Compound; Space group; Case; Theory; Remark; Result
Al3In2GaP4As2; Cm; -; M06; -; calculated band gap 2.6 eV
Mg4ZnSTe4; P1; -; SevenNet-l3i5 (machine-learned potential); -; volume 31 Å³/atom
BaTlSb; P63mc; (10-10) surface, 12.6 Å film; vdW-DF3-opt2; doubtful: it includes the strain energy of another functional's geometry; surface energy 0.8 J/m2
monoclinic Cu2ZrS3; P2_1/m; 2D sheet, number of layers: 1; HSE06+D3; -; calculated smallest direct gap 1.637 eV